{"formula": "ZrGa2", "sg": "Cmmm", "xc": "r2SCAN+rVV10", "formation energy from the elements [eV atom⁻¹]": -0.64}
{"formula": "cesium platinum oxide (Cs2PtO)", "sg": "P-3m1", "xc": "DFT-HSE06", "formation energy from the elements [eV atom⁻¹]": -0.53}
{"formula": "NaMnCdGe2", "sg": "P21/m", "xc": "DFT-r2SCAN", "formation energy from the elements [eV atom⁻¹]": -0.08}
{"formula": "CaPd6Pb", "sg": "Fm-3m", "xc": "DFT-PBEsol", "formation energy from the elements [eV atom⁻¹]": -0.40}
{"formula": "lithium iron selenide (LiFeSe2)", "sg": "I-42d", "xc": "r2SCAN+rVV10", "formation energy from the elements [eV atom⁻¹]": -0.76}
{"formula": "lithium actinium aluminum sulfide (LiAc3AlS7)", "sg": "P6_3", "xc": "DFT-r2SCAN", "formation energy from the elements [eV atom⁻¹]": -2.03}
{"formula": "RaPt intermetallic", "sg": "P6_3/mmc", "xc": "DFT-r2SCAN", "formation energy from the elements [eV atom⁻¹]": -0.76}
{"formula": "NaAuSb2I8", "sg": "C2/m", "xc": "DFT-r2SCAN", "formation energy from the elements [eV atom⁻¹]": -0.50}
{"formula": "L12 Pd3Sn", "xc": "DFT-r2SCAN", "formation energy from the elements [eV atom⁻¹]": -0.50}
{"formula": "Y3Si3Cl2", "sg": "C2/m", "xc": "r2SCAN+rVV10", "formation energy from the elements [eV atom⁻¹]": -1.44}
{"formula": "Ba3MgGa5 intermetallic", "sg": "R32", "xc": "DFT-r2SCAN", "formation energy from the elements [eV atom⁻¹]": -0.46}
{"formula": "Sr4NiAu intermetallic", "sg": "Pmc2_1", "xc": "DFT-PBEsol", "formation energy from the elements [eV atom⁻¹]": -0.26}
{"formula": "SrAu4Zn", "sg": "Cmmm", "xc": "r2SCAN+rVV10", "formation energy from the elements [eV atom⁻¹]": -0.50}
{"formula": "Ba2HgBr6", "sg": "P31m", "xc": "r2SCAN+rVV10", "formation energy from the elements [eV atom⁻¹]": -1.75}
{"formula": "yttrium niobium sulfide (YNb3S6)", "sg": "R32", "xc": "DFT-r2SCAN", "formation energy from the elements [eV atom⁻¹]": -1.62}
{"formula": "tin arsenide (SnAs)", "sg": "I4mm", "xc": "r2SCAN+rVV10", "formation energy from the elements [eV atom⁻¹]": -0.09}